{"formula": "In3Al3SbP5", "sg": "Cm", "xc": "PET-OMat-S+D3(BJ) (machine-learned potential)", "formation energy [eV/atom]": -0.30}